{"formula": "iPrOH adsorbed on bare cubic TaN(100), distorted", "case": "coverage 0.65 per nm², intact", "xc": "rev-vdW-DF2", "remark": "the thin slab distorts; the surface is metastable, as it has a lower form", "shortest O-Ta bond length between adsorbate and surface [Å]": 2.23}